Computed values

Calculations on decohesion at a (111) layer of aluminum atoms substituting for silicon in CoSi2 (cobalt disilicide) [Fm-3m] (fluorite prototype, 2.05 Al/nm² or 1 per 4 primitive cells in the plane, uncharged cell, cleavage between planes with d = 1.53 Å, Si outermost on both fracture surfaces) with r²SCAN+rVV10 on r²SCAN geometries (remark: not checked against measurements) yield a change in the relaxed work of separation per Al atom (its segregation energy from the crystal to the new surface, negative if it embrittles) of 0.11 eV, a relative change in the relaxed work of separation (from the pure crystal's) of 0.9 % and a relaxed work of separation (both faces together) of 3.88 J/m².
With LAK on r²SCAN geometries, we obtain for an O atom (bonded to 2 In, 1 Ga and 1 Zn; 3.08 Å from the defect) at an O vacancy (charge 0; the missing O was bonded to 1 In, 1 Ga and 2 Zn; nearest metals Ga at 1.5 Å, Zn at 1.7 Å, Zn at 2.1 Å, In at 2.4 Å and Zn at 3.4 Å) in amorphous indium gallium zinc oxide with an atomic ratio of In:Ga:Zn = 4:2:3 (remark: such values missed their lab check; a learned potential made the glass; the sign means little, as η is near 1) a quadrupole coupling C_Q of ¹⁷O of 2.16 MHz.
Calculations on a B interstitial in ordered Mg0.5Zn0.5Se [P-4m2] (atomically ordered alloy, each species in equilibrium with its pure elemental phase) with HSE06 hybrid DFT (remark: a lower state may be missing; not checked against measurements) yield a formation energy with Fermi level in mid gap of 3.75 eV, a most stable charge with Fermi level in mid gap of 1 e, a formation energy with Fermi level at valence band top (charge +3) of 0.02 eV, a formation energy with Fermi level at valence band top (charge +1) of 2.28 eV, a formation energy with Fermi level at valence band top (charge 0) of 4.62 eV and a formation energy with Fermi level at valence band top (charge -1) of 7.04 eV.
Calculations on a substitutional As impurity at the Al site in sapphire (aluminum oxide) (total magnetization (μB): 1 for q = -3, 0 for q = -4, metastable minimum for q = -4) with DD-r²SCAN (remark: one charge is never the lowest (negative U); an unsure charge correction; such barriers missed their lab check, and real ones can be far lower) yield a classical capture barrier from the configuration-coordinate curves (electron capture at charge -3) of 0.01 eV and a Marcus capture barrier (electron capture at charge -3) of 0.01 eV.
With transition-state theory on r²SCAN+rVV10, we obtain for the reaction Si-O + NH3 → Si-NH2 + H-O of one molecule with one Si-O bond in densified form of amorphous SiO2 (for one representative 1.62 Å Si–O bond, attacked Si coordinated by 4 O, leaving O by 2 Si, Si–O–Si angle 137°) (remark: not checked against measurements; the glass is a bond-switching model; other bonds change too; may be several orders of magnitude too high; includes the molecule's move from another atom, where it may react more easily; the attacked bond doesn't fully break; no tunnelling or back reaction) a log10 of the rate constant in s⁻¹ (once the molecule is beside the bond, 25 °C) of -23.8.
With r²SCAN ΔSCF, we obtain for a C atom (bonded to 6 Ti at 2.03 to 2.16 Å; 4.1 Å from the defect's centre; 2.0 Å into the electrode from the electrode's outer plane) at N on C's site (2.1 Å into the electrode from the electrode's outer plane) in a stack of Ti3AlC(001)/m-HfO2(001)/Ti3AlC(001) stack (remark: atoms' shifts narrowly missed their lab check; one small model of the interface; the stack's own moments are left out) a core-level C 1s binding-energy shift (relative to the same atom without the defect) of 0.02 eV.
With HSE06 hybrid DFT, we obtain for Be on Ga's site next to interstitial F in wurtzite GaN [P63mc] (charge -1, spin 1/2, about Cs symmetry, nucleus: N with 4 Ga at 1.92 to 1.97 Å, 2.75 Å from the atom with the most spin, mean of 2 alike) a net p spin on the atom (in its PAW sphere) of 0.012 electrons.
Calculations on the transition state of the gas-phase oxygen transfer Cu(acac) + N2O → CuO(acac) + N2 (triplet path, step 1 of 2; acac: acetylacetonate) with ωB97X-D3(BJ) yield a magnitude of the imaginary frequency of 58 cm-1, a Cu-N distance (additional bond between the two reactants) of 1.92 Å, a Cu-N Mayer bond order (additional bond between the two reactants) of 0.77, a total Hirshfeld charge on the first reactant's atoms of 0.47 e and a net spin population on the first reactant's atoms of 1.01.
Calculations on the aqueous cleavage of the Si-Ge bond of SiH(OH)2-GeH3 (a cluster model of SiGe) by HF with H3O⁺ (3 further explicit waters, etchant at 1 mol/L, its parts already together, associative path) with PBE0-D3(BJ)/SMD//B3LYP-D4 (remark: this method missed its lab check; ωB97M-V's barriers for Ge and SiGe are far above those from measured etch rates) yield a Gibbs energy barrier at 25 °C (largest rise from the reactants or any minimum reached first) of 79.3 kJ/mol and a log10 of the Eyring rate per bond in s⁻¹ (25 °C, 1 mol/L of preassociated etchant) of -1.1.
Calculations on an O atom (neighbours Ga at 1.81 Å (which has 4 O), In at 2.13 Å (5 O), In at 2.15 Å (7 O); 2.25 Å from the defect) at an O vacancy (charge +2; the missing O was bonded to 2 In and 2 Ga; nearest metals Ga at 2.2 Å, In at 2.6 Å, In at 2.7 Å, Ga at 2.7 Å and Ga at 3.4 Å) in a-In-Ga-O (cation ratio In:Ga = 2:1) (1 eV smearing, energy calibration from the experimental ZnO peak position) with r²SCAN with half a core hole (remark: not checked against measurements; a learned potential made the glass) yield a peak cross-section of the O K-edge absorption (1st of 3 peaks) of 1.08 Mb, a peak cross-section of the O K-edge absorption (2nd of 3 peaks) of 0.86 Mb and a peak cross-section of the O K-edge absorption (3rd of 3 peaks) of 0.78 Mb.
Calculations on the F–Mg complex (F_{C}–Mg_{Si}) in 4H-silicon carbide [P6_3mc] (4H polytype, +1 charge state, Si site with 4 C neighbors at 1.88–1.89 Å and C site with 4 Si neighbors at 1.88–1.90 Å) with r2SCAN meta-GGA (remark: such values missed their lab check) yield an initial-state C 1s binding-energy shift from the perfect crystal (mean over 2 atoms 3.6 Å from the defect's centre) of 0.70 eV, an initial-state C 1s binding-energy shift from the perfect crystal (mean over 2 atoms 3.9 Å from the defect's centre) of 0.89 eV, an initial-state Si 2p binding-energy shift from the perfect crystal (mean over 2 atoms 3.9 Å from the defect's centre) of -0.06 eV and an initial-state Si 2p binding-energy shift from the perfect crystal (one atom 4.0 Å from the defect's centre) of -0.02 eV.
Calculations on a Zn atom (neighbours O at 2.01, 2.05 and 2.13 Å; H at 1.64 Å; nearest metal Zn at 2.79 Å; 1.64 Å from the defect) at an O vacancy with one H 2.3 Å away (charge 0; as H on metal; the missing O was bonded to 1 In and 3 Zn; the metals nearest to the vacant site are Zn at 1.7 Å, Zn at 1.8 Å, Zn at 1.8 Å, In at 2.3 Å and Ga at 3.6 Å) in amorphous indium gallium zinc oxide with an atomic ratio of In:Ga:Zn = 1:1:4 with r2SCAN meta-GGA (remark: not checked against measurements; a learned potential made the glass; it may ionize in a larger cell; the isotropic part lacks core polarization; this form is never the stable one in HSE06) yield an isotropic ⁶⁷Zn hyperfine coupling of -21.7 MHz, a principal ⁶⁷Zn hyperfine value (smallest in size) of -15.7 MHz, a principal ⁶⁷Zn hyperfine value (middle in size) of -22.3 MHz and a principal ⁶⁷Zn hyperfine value (largest in size) of -27.2 MHz.
Calculations on the bound Cl–vacancy pair, with the vacancy on the Nb site, in NbN (niobium nitride) [P-6m2] (Cl coordinated by 6 N and 8 Nb) with r2SCAN meta-GGA yield a shortest Cl-N distance of 2.41 Å, a shortest Cl-Nb distance of 2.55 Å and a distance of Cl from the nearest ideal Nb site (a vacated one) of 0.24 Å.
With RPBE on r²SCAN+rVV10 geometries, we obtain for one yttrium atom on free-standing monolayer 1H-MoTe2 with oxygen in place of one tellurium of the upper face (remark: the same calculation in r2SCAN+rVV10 missed its lab check) an energy relative to the free atom (at the transition state for passing through) of -0.98 eV and an energy relative to an adatom on the pristine sheet (at the transition state for passing through) of 0.33 eV.
Calculations on the Ca–Hf complex (Ca_{Y}–Hf_{Y}) in cubic yttria (q = +1, S = 1/2, 6-fold and 6-fold coordinated Y sites with mean O–Y distances of 2.28 and 2.28 Å, approximate C1 symmetry) with HSE06 hybrid DFT yield a net spin on all the Ca atoms of 0.00 electrons, a net spin on all the Hf atoms of 0.00 electrons, a net spin on all the O atoms of 1.02 electrons and a net spin on all the Y atoms of -0.02 electrons.
With harmonic transition-state theory on optB88-vdW//rev-vdW-DF2, we obtain for SiCl2* dissociation to SiCl* + Cl* over Si-terminated HfSi(210) (lattice constants b < c < a) (remark: the same calculation in rev-vdW-DF2 missed its lab check on barriers) a log10 of the forward rate constant in s⁻¹ (200 °C) of 12.2, a log10 of the forward rate constant in s⁻¹ (300 °C) of 12.3, a log10 of the forward rate constant in s⁻¹ (400 °C) of 12.4, a log10 of the backward rate constant in s⁻¹ (300 °C, per site at unit coverages) of 9.0 and a log10 of the reaction probability per collision from the gas (300 °C) of 0.0.
Calculations on the elementary step Al(CH3)2Cl2(ads) + ZrCl3(ads) → Zr(CH3)Cl3(ads) + Al(CH3)Cl2(ads) on Al-terminated D0_23 ZrAl3(110) with optB88-vdW//rev-vdW-DF2 (remark: this method puts whole depositions too far uphill) yield a reaction energy (each species adsorbed separately) of -0.79 eV.
With optB88-vdW//rev-vdW-DF2, we obtain for Co(acac)2 adsorbed on Co/Si-terminated CoSi(100) precovered with 5.1 CH3 per nm² (1.56 nm² cell, acac: acetylacetonate) (remark: the same calculation in rev-vdW-DF2 missed its lab check on clean surfaces; it binds differently on the clean surface) a change in adsorption energy from the clean surface (positive if weaker) of 2.03 eV.
Calculations on the recoil ejection of H from the surface of surface obtained by adding 14.3 H atoms per nm² to bare Mo(110) (one trajectory with 3.303 eV imparted along the outward normal to the topmost atom, H, held to the surface by 3 H-Mo bonds, 0.84 nm² surface cell at 0 K) with r²SCAN molecular dynamics yield a gain in potential energy (at 2.2 fs) of 0.54 eV, a gain in potential energy (at 4.77 fs) of 1.59 eV, a gain in potential energy (at 8.28 fs) of 2.55 eV, a gain in potential energy (at 12.55 fs) of 2.88 eV and a gain in potential energy (at 21.03 fs) of 3.07 eV.
With rev-vdW-DF2, we obtain for gaseous Cr(C7H5F3)(C7H5N) (C7H5F3 has SMILES FC(F)(F)c1ccccc1, C7H5N has SMILES N#Cc1ccccc1) (of the crystal in space group P21/c, Z = 4 (primitive cell)) a dipole moment of 4.18 D, a lowest harmonic wavenumber of 26 cm-1 and a mean Cr-C bond length of 2.136 Å.
Calculations on an unsupported (010) nanosheet comprising 4 cationic layers of orthorhombic Pca21-ZrO2 (bulk P ∥ c, clean slab) with r²SCAN+rVV10 (remark: not checked against measurements; it may have no barrier to the lower form; only metastable) yield a surface energy (mean of both faces) of 2.07 J/m2, an energy relative to the bulk monoclinic (P21/c) phase of 902.2 meV per cation, an energy above the lowest structure found for this film of 132 meV per cation and a magnitude of the difference between its faces' vacuum levels of 0.00 eV.
Calculations on Ti migration by the vacancy mechanism in TiSi [Pnma] (self-diffusion, axes b < c < a, rich limits set by the pure elements or spontaneous vacancies, ignoring other compounds) with RPBE on r²SCAN geometries (remark: the same calculation in r2SCAN missed its lab check; diffusion in real samples may be far faster) yield an activation energy of diffusion with equilibrium vacancies (Ti-rich) of 6.39 eV and an activation energy of diffusion with equilibrium vacancies (Si-rich) of 4.91 eV.
Calculations on the gas-phase oxidative addition RhH(CO)3 + CH3OH → RhH2(CH3O)(CO)3 with ωB97X-D3(BJ) yield a reaction entropy at 298 K and 1 bar of -168.3 J/(mol K) and a zero-point contribution to the reaction enthalpy of 1.2 kJ/mol.
Calculations on an O atom (bonded to 3 In at 2.06 to 2.19 Å and 1 Zn at 2.13 Å; 3.3 Å from the defect's centre; 5.1 Å into the amorphous InGaZnO4 from the interface) at an O vacancy with added N (charge -1; 2.5 Å into the amorphous InGaZnO4 from the interface) in a stack of bilayer of a-Al2O3 on top of a-InGaZnO4 with r²SCAN ΔSCF on HSE06 geometries (remark: atoms' shifts narrowly missed their lab check; one small model of the interface; includes a wider rearrangement of the stack) yield a core-level O 1s binding-energy shift (relative to the mean line inside the amorphous InGaZnO4 without the defect) of -0.18 eV.
Calculations on an O atom (bonded to 4 In; 3.53 Å from the defect) at interstitial H (charge -1; as H on metal; nearest metals Zn at 1.7 Å, In at 1.9 Å, Zn at 2.9 Å, Zn at 3.3 Å and Zn at 3.4 Å) in a-In-Zn-O (cation ratio In:Zn = 1:1) with LAK on r²SCAN geometries (remark: such values missed their lab check; a learned potential made the glass; usually not the lowest form at this charge; includes a lasting rearrangement of the glass) yield a quadrupole coupling C_Q of ¹⁷O of 2.34 MHz.
With PBEsol on rescaled r²SCAN geometries, we obtain for a freestanding 1.1 nm (100) film of CuAl2 (copper dialuminide) [I4/mcm] (11 atomic layers, Al termination on both faces, as-cut d_12 = 1.09 Å to the subsurface Al layer, ordered Cl overlayer on the top face, coverage 3.5 atoms nm⁻²) (remark: this method missed its lab check on elements' work functions; partly reconstructed from the ideal cut) a work function (mean of the top and bottom faces) of 4.82 eV.
With RPBE + Boltzmann transport, we obtain for Rh3Li [Imm2] (remark: the same calculation in r2SCAN missed its lab check) an electron mean free path at 295 K, as ρλ over the phonon-limited resistivity (along a) of 5.50 nm, an electron mean free path at 295 K, as ρλ over the phonon-limited resistivity (along b) of 4.62 nm, an electron mean free path at 295 K, as ρλ over the phonon-limited resistivity (along c) of 5.13 nm, a current-weighted electron mean free path at 295 K (along a) of 6.17 nm, a current-weighted electron mean free path at 295 K (along b) of 5.19 nm and a current-weighted electron mean free path at 295 K (along c) of 5.66 nm.
With HISS, we obtain for Y on Ti's site in anatase TiO2 [I41/amd] (net spin 2 μB at charge +1 and 1 μB at charge 0) (remark: the same atoms are lower as another defect; the host also self-traps holes; such values missed their lab check) a vertical photoionization energy (hole release from charge +1) of 3.20 eV.
Calculations on the O atom (of those within 4 Å) whose 1s level changes most at an O vacancy (charge +2) in reduced-density amorphous InGaZnO4 (ρ = 4.75 g cm⁻³) with HSE06 ΔSCF on r²SCAN geometries (remark: not checked against measurements; a learned potential made the glass; without the cell's charged background, about 0.2 eV higher per unit of positive charge; some sites aren't minima in HSE06; some sites include a lasting rearrangement of the glass) yield a core-level O 1s binding-energy shift (relative to its element's mean in the defect-free film, mean over 36 sites) of 0.55 eV, a core-level O 1s binding-energy shift (relative to its element's mean in the defect-free film, lowest of 36 sites) of -0.28 eV, a core-level O 1s binding-energy shift (relative to its element's mean in the defect-free film, highest of 36 sites) of 1.23 eV and a core-level O 1s binding-energy shift (relative to its element's mean in the defect-free film, mean over the 5 sites where it's bonded to 2 In and 1 Ga) of 0.30 eV.
Calculations on a substitutional Ca impurity at the W site in W2C (ditungsten carbide) [P-31m] with r2SCAN meta-GGA yield a Bader charge of Ca of 1.19 e, a magnetic moment of Ca of 0 μB, a relaxation volume of 6.8 Å³ and a shortest Ca-C distance of 2.23 Å.
With RPBE//r²SCAN+rVV10, we obtain for the etch step (*NH)2(*O)Si(OH) + HCl(g) → (*NH)2(*O)SiCl + H2O(g) (HCl replacing OH) on amorphous Si2N2O surface bearing 1.7 NH2 groups, 3.4 OH groups and 3.4 NH groups per square nanometer (reacting Si: initial d(Si-O) = 1.62, 1.66 Å, d(Si-N) = 1.70, 1.73 Å, 1.62 Å bond broken, 1.18 nm² supercell) (remark: r2SCAN+rVV10 missed its lab check on barriers; its edge-sharing tetrahedra may be unusually reactive; one patch of a glass that a learned potential made; one site of one small amorphous model; the surface is metastable, as it has a lower form) a transition-state energy (relative to the separated reactants) of 1.36 eV and a reverse barrier (from the adsorbed products) of 1.26 eV.
With harmonic transition-state theory on RPBE//rev-vdW-DF2, we obtain for the cleavage of CH3CH2OH* into CH2CH2OH* and H* on the (0001) face of ruthenium predosed with 3.1 Me-amd per square nanometre (1.59 nm² cell, Me-amd: N,N'-dimethylacetamidinate) a log10 of the backward rate constant in s⁻¹ (300 °C, per site at unit coverages) of 8.4 and a log10 of the reaction probability per collision from the gas (300 °C, if the layer doesn't block it) of -26.6.